Computed values

1. otherwise clean adatom-terminated Si(111)(2×2), reaction I* + H* → HI(g) (recombinative desorption) at an adatom and the nearest rest atom (Si-I and Ge-H), 1.54 nm² cell: r²SCAN+rVV10 zero-point correction to the reaction energy (to the separated products) -0.10 eV
2. clean Cu(100), C atom (in CH3; bonded to 3 H, and to 2 Cu of the surface) of the adsorbed product of the step AlMe3 → AlMe2* + Me*, coverage 0.99 per nm²: r²SCAN ΔSCF on r²SCAN+rVV10 geometries (remark: not checked against measurements; the product may have lower forms) core-level C 1s binding-energy shift (relative to C bonded to 3 H and Al in gaseous AlMe3, after adding the adsorbate-free surface's work function) -1.57 eV, initial-state part of the C 1s shift (relative to C bonded to 3 H and Al in gaseous AlMe3, after adding the adsorbate-free surface's work function) 1.63 eV, final-state (screening) part of the C 1s shift (relative to C bonded to 3 H and Al in gaseous AlMe3, after adding the adsorbate-free surface's work function) -3.20 eV
3. CH3* on Al/Sc-terminated Al3Sc(111) bearing 2.5 pre-adsorbed N,N′-dimethylacetamidinate (Me-amd) ligands per nm², 2.03 nm² cell, Me-amd: N,N'-dimethylacetamidinate: rev-vdW-DF2 (remark: this method missed its lab check on clean surfaces; the clean surface's cell may differ in width) change in adsorption energy from the clean surface (positive if weaker) 0.18 eV
4. gas-phase dissociation Ti(MeCp)H3 → TiH3 + MeCp: B2GP-PLYP-D3(BJ)//ωB97X-D3(BJ) (remark: not checked against measurements) bond dissociation energy at 0 K 4.17 eV
5. Se_N-doped cubic BN (F-43m) at 1.56% N-site occupancy (1.3×10^21 cm^-3), periodic array of neutral dopants, at the undoped r2SCAN lattice, no spin-orbit coupling: r²SCAN (remark: not checked against measurements) Fermi level above the conduction band edge 0.443 eV
6. the reactant complex of the gas-phase ligand exchange Ti(N(CH3)2)4 + AlI3 → Ti(N(CH3)2)3I + Al(N(CH3)2)I2, singlet: r²SCAN-D4//ωB97X-D3(BJ) (remark: not checked against measurements) enthalpy at 298 K relative to the separated reactants -162.2 kJ/mol
7. V_Si near the SiO2/4H-SiC(1-100) interface, 1.9 Å into the 4H-SiC from interface 1, at a site bonded to 4 C: HSE (remark: one site in one model; the defect moves or rebonds away from this site; its rebonding leaves an atom further out short of a bond; a broken-symmetry spin state; this method missed its lab check) vertical level above valence band of 4H-SiC (charge +1 to 0) 2.39 eV, relaxation energy after the vertical transition (charge +1 to 0) 0.56 eV, vertical level above valence band of 4H-SiC (charge 0 to +1) 1.36 eV, relaxation energy after the vertical transition (charge 0 to +1) 0.46 eV, mass-weighted displacement ΔQ between the charge states (+1/0) 2.2 amu^½ Å
8. wurtzite AlN with As on 2.08% of the anion sites, stress-free, Al48N47As cell, uniform polarization reversal through the layered hexagonal structure: r²SCAN+rVV10 (remark: this method missed its lab check; real films switch at far lower fields) intrinsic coercive field from the path's steepest slope (forward) 32.1 MV/cm, intrinsic coercive field from the path's steepest slope (backward) 32.1 MV/cm
9. Ta(CH3O)Br4 + CH3OH → Ta(CH3O)2Br3 + HBr (gas-phase protonolysis): transition-state theory with Eckart tunneling on r²SCAN-D4//ωB97X-D3(BJ) (remark: the same calculation in ωB97M-V missed its lab check on rates; overstated, as the saddle lies below the reactants) log10 of the rate constant in cm³ molecule⁻¹ s⁻¹ (100 °C, high-pressure limit) -12.7, log10 of the rate constant in cm³ molecule⁻¹ s⁻¹ (200 °C, high-pressure limit) -13.2, log10 of the rate constant in cm³ molecule⁻¹ s⁻¹ (300 °C, high-pressure limit) -13.4, log10 of the rate constant in cm³ molecule⁻¹ s⁻¹ (400 °C, high-pressure limit) -13.6
10. perovskite cell of 8 SrTiO3 units with co-substitution of 4 Sr by Ca and 4 Ti by Hf, one quasi-random cell, stress-free, space group P1: r²SCAN+rVV10 (remark: not checked against measurements) mean bond length of Hf 2.064 Å, shortest bond of Hf 2.028 Å, effective coordination number of Hf 6, largest displacement of Hf from its ideal site 0.04 Å, largest displacement of O from its ideal site 0.64 Å
11. InGaZnO4 in a low-density amorphous state at 4.75 g/cm³, O atom (of a hydroxyl; neighbours Ga at 1.87 Å (which has 4 O), In at 2.21 Å (6 O); H at 0.964 Å; 0.96 Å from the defect) at interstitial H (charge +1; as a hydroxyl; nearest metals Ga at 2.4 Å, In at 2.7 Å, Ga at 3.3 Å, Zn at 3.5 Å and Ga at 3.7 Å), 1 eV broadening, energy scale calibrated to ZnO's measured peak: r²SCAN with half a core hole (remark: such values missed their lab check; a learned potential made the glass) onset of the O K-edge absorption (where the cross-section reaches 0.25 Mb) 534.62 eV, centroid of the O K-edge absorption (over 528 to 548 eV) 540.27 eV, peak energy of the O K-edge absorption (1st of 2 peaks) 536.7 eV, peak energy of the O K-edge absorption (2nd of 2 peaks) 541.3 eV
12. wurtzite-structure AlN containing 8.33 at.% calcium and 8.33 at.% zirconium relative to total cations, (0001) film at +1% biaxial strain, one quasi-random Al40Ca4Zr4N48 cell, uniform polarization reversal through the layered hexagonal structure: GGA-PBEsol (remark: the same calculation in r2SCAN+rVV10 missed its lab check; real films switch at far lower fields) intrinsic coercive field from the path's steepest slope (forward) 24.0 MV/cm, intrinsic coercive field from the path's steepest slope (backward) 23.0 MV/cm
13. interstitial H near the interface of amorphous SiO2 on β-Ga2O3(-201), 5.2 Å into the β-Ga2O3 from interface 1, bonded to 1 O at charge +1, bonded to 1 Ga at charge -1: HSE (remark: one site in one model; its depth differs with its charge; this method missed its lab check; includes rebonding) mass-weighted displacement ΔQ between the charge states (+1/-1) 7.5 amu^½ Å
14. alpha-quartz SiO2 in P3221, Zr on Si's site next to interstitial O, charge -1, spin 1/2, about C1 symmetry, nucleus: Si with 5 O at 1.66 to 1.79 Å, 1.79 Å from the atom with the most spin: DD-PBE0 on HSE06 geometries net spin on the atom (in its Voronoi cell) -0.016 electrons
15. Ti_Ru at the RuAl(110)/α-quartz SiO2(0001) coincidence interface with O-terminated SiO2, one solute atom per 1.26 nm², matched at 10:6 surface cells, rotated by 0°, SiO2 strained by 1.1% and -1%: r²SCAN (remark: this method missed its lab check; an idealized interface, with no sites tried inside the SiO2; the partner has distorted; may not be fully relaxed; the host has moments that may be an artifact; the interface was relaxed in a higher electronic state; the conductor would break within itself first; the fracture surfaces are metastable; the bare oxygen-rich face may have a lower form) Rice-Wang change in the work of separation per solute atom (negative if embrittling) (solute on the RuAl fracture surface) 0.14 eV, change in the work of separation per area (solute on the RuAl fracture surface) 0.02 J/m²
16. the reaction SiH3CH3* → SiH2CH3* + H* on Si-terminated IrSi(011) (axes b < a < c) precovered with 7.6 Si per nm², 1.57 nm² cell: RPBE//rev-vdW-DF2 (remark: not checked against measurements) reaction energy (each species adsorbed separately) -0.88 eV
17. one Sc atom on free-standing monolayer 1H-WS2 with O in place of one S of the upper face, where it lands from above, in a periodic sheet of 81 atoms: r²SCAN+rVV10 highest filled level relative to the vacuum (on the atom's side) -3.91 eV, lowest empty level relative to the vacuum (on the atom's side) -3.54 eV
18. amorphous ternary oxide containing gallium and zinc in a mole ratio of 1 to 5, Ga atom (neighbours O at 1.83, 1.83 and 1.85 Å; H at 1.61 Å; nearest metal Zn at 2.89 Å; 1.61 Å from the defect) at an O vacancy holding two H (charge +2; as one H on metal and a hydroxyl; the missing O was bonded to 1 Ga and 3 Zn; nearest metals Ga at 1.8 Å, Zn at 1.9 Å, Zn at 2.5 Å, Ga at 3.2 Å and Zn at 3.2 Å): r²SCAN (remark: such values missed their lab check; a learned potential made the glass; the sign means little, as η is near 1) quadrupole coupling C_Q of ⁷¹Ga 13.5 MHz, field-gradient asymmetry η 0.88
19. the gas-phase protolysis InCp + CH3OH → In(CH3O) + CpH: ωB97M-V//ωB97X-D3(BJ) reaction enthalpy at 298 K 69.5 kJ/mol, Gibbs energy of reaction at 100 °C and 1 bar 59.8 kJ/mol, Gibbs energy of reaction at 200 °C and 1 bar 58.1 kJ/mol, Gibbs energy of reaction at 300 °C and 1 bar 56.5 kJ/mol, Gibbs energy of reaction at 400 °C and 1 bar 55.1 kJ/mol
20. a-In–Ga–Zn–O with cation ratio In:Ga:Zn = 2:1:3, In atom (neighbours O at 2.08, 2.10, 2.15, 2.23, 2.25 and 2.43 Å; nearest metal Zn at 2.83 Å; 2.58 Å from the defect) at interstitial H (charge +1; as a hydroxyl; nearest metals In at 2.6 Å, Ga at 2.6 Å, In at 2.7 Å, In at 3.1 Å and In at 3.2 Å): r²SCAN (remark: not checked against measurements; a learned potential made the glass; includes a lasting rearrangement of the glass; without the cell's charged background, about 0.2 eV higher per unit of positive charge; with the core hole its sign may differ) initial-state In 1s binding-energy shift (relative to its element's mean in the defect-free film) -0.02 eV, initial-state In 1s binding-energy shift (relative to the same atom without the defect) -0.33 eV
21. O interstitial adjacent to the As-terminated In0.5Ga0.5As(001)/Al2O3 interface, 0.2 Å into the In0.5Ga0.5As from interface 1, the upper As-terminated (001) face of In0.5Ga0.5As against Al2O3, bonded to 1 Al + 1 As at charge +2, bonded to 1 Al + 1 As at charge 0: HSE (remark: one site in one model; one charge is only metastable; includes a wider rearrangement of the stack; this method missed its lab check) transition level above valence band of amorphous Al2O3 (+2/0) 3.93 eV, transition level below conduction band of amorphous Al2O3 (+2/0) 1.51 eV, transition level above valence band of In0.5Ga0.5As (+1/0) -0.21 eV, transition level below conduction band of In0.5Ga0.5As (+1/0) 0.73 eV, transition level above valence band of amorphous Al2O3 (+1/0) 3.86 eV, transition level below conduction band of amorphous Al2O3 (+1/0) 1.58 eV
22. clean GaP(110), neutral Mg atom on Ga's site, 1.25 nm² cell: RPBE//r²SCAN+rVV10 (remark: r2SCAN+rVV10 missed its lab check) segregation energy from the sixth atomic layer to the top atomic layer (negative if favourable) -0.17 eV, segregation energy from the sixth atomic layer to the second atomic layer (negative if favourable) -0.19 eV, segregation energy from the sixth atomic layer to the third atomic layer (negative if favourable) -0.02 eV, segregation energy from the sixth atomic layer to the fourth atomic layer (negative if favourable) -0.01 eV
23. amorphous ternary oxide containing indium and gallium in a mole ratio of 1 to 2, O atom (bonded to 1 In and 2 Ga; 3.93 Å from the defect) at interstitial H (charge -1; as a hydroxyl; nearest metals Ga at 2.4 Å, In at 2.6 Å, Ga at 2.7 Å, Ga at 2.8 Å and Ga at 3.1 Å): HSE06 on r²SCAN geometries (remark: such values missed their lab check; a learned potential made the glass; metals trap two of the electrons, and in HSE06 such forms are almost never as stable as charge +1; includes a lasting rearrangement of the glass) quadrupole coupling C_Q of ¹⁷O 3.14 MHz
24. hydrogenated amorphous silicon, with 10% H (modelled as H12Si108), reaction Si-H + H2S → Si-SH + H2 of one molecule with one Si-H bond, lowest found in a search over such bonds: PBE0-D3(BJ) on r²SCAN+rVV10 geometries (remark: the same calculation in r2SCAN+rVV10 missed its lab check on reaction energies; a learned potential made the glass; some cells of the glass have a lower form) reaction energy (from the free gas and the empty glass, with the by-product removed to the gas, negative if favourable) -0.76 eV
25. Si–Si oxidation by HO2⁻(aq) in silicon modeled as the Si(SiH3)(OH)2-SiH3 cluster, 6 further explicit waters, etchant at 1 mol/L, multistep oxidation: r²SCAN-D4/SMD//B3LYP-D4 (remark: this method missed its lab check) Gibbs energy barrier at 25 °C (largest rise from the reactants or any minimum reached first) 36.4 kJ/mol, log10 of the Eyring rate per bond in s⁻¹ (25 °C, 1 mol/L of etchant) 6.4
26. TaN (tantalum nitride) in P-62m, Al_Ta, the lowest of the inequivalent sites, rich limits set by the pure elements or spontaneous vacancies, ignoring other compounds: r²SCAN (remark: not checked against measurements; may not be converged with the cell's size) solution energy (Ta-rich, Al from bulk Al) 1.43 eV, solution energy (N-rich, Al from bulk Al) -1.27 eV
27. Al2SbAs in P-4m2, Mo_i, an ordered alloy: G₀W₀@r²SCAN + r²SCAN+rVV10 relaxation energies (remark: a lower state may be missing; spin-orbit coupling matters here, and is left out; less sure for a partly filled d or f shell; not converged with the cell's size; not checked against measurements) transition level above valence band (+1/0) 0.95 eV
28. O vacancy holding one H in amorphous In-Si oxide (In:Si = 5:1), mean over sites: HSE06 (relaxed in HSE06) (remark: a learned potential made the glass; not checked against measurements; the RPA puts such levels lower in energy; some of its traps are shallow in r2SCAN, and may ionise in a larger cell; leaves out sites that trap nothing; at some sites another trap is over 1 eV lower) transition level below conduction band (+1/-1) -0.92 eV, transition level below conduction band (+1/-1, after any downhill hop at each charge) -1.10 eV
29. the reaction SiH3Cl* → SiH3* + Cl* on Si-terminated CoSi2(111) precovered with 2.7 Me-amd per nm², 1.49 nm² cell, Me-amd: N,N'-dimethylacetamidinate: r²SCAN+rVV10//rev-vdW-DF2 (remark: the same calculation in rev-vdW-DF2 missed its lab check on clean surfaces' barriers; the layer has a lower arrangement that the search missed; the saddle is mainly another motion than the bond's breaking) activation barrier from the adsorbed reactant 0.81 eV
30. antipolar orthorhombic (Pbca) HfO2 with Ga on 9.38% of the cation sites and V on 9.38% of the cation sites, stress-free, one quasi-random Hf26Ga3V3O64 cell: r²SCAN+rVV10 (remark: not checked against measurements) theoretical band gap (counting any defect levels) 2.0 eV
31. InMe3 adsorbed on GaAs(100)-(2×2), ending in As dimers with one H each, coverage 0.78 per nm², intact: rev-vdW-DF2//r²SCAN+rVV10 (remark: not checked against measurements; at best metastable, as a reacted form is lower in r2SCAN+rVV10) adsorption energy (negative if bound) -0.72 eV
32. diamond cubic Si in Fd-3m, Zn on Si's site next to Zn on Si's site, in its lowest form at each charge: r²SCAN lowest principal value of the elastic dipole (positive if it expands the crystal) (charge -1, Fermi level at the valence band top) -4.6 eV, middle principal value of the elastic dipole (positive if it expands the crystal) (charge -1, Fermi level at the valence band top) 3.4 eV, highest principal value of the elastic dipole (positive if it expands the crystal) (charge -1, Fermi level at the valence band top) 10.1 eV